DFT results

theta-copper dialuminide in I4/mcm, No. 140 was studied in the RPA on two polymorphs (on r²SCAN's orbitals), where its random-phase approximation (RPA) energy referenced to the alternative crystal structure equals 31 meV atom⁻¹.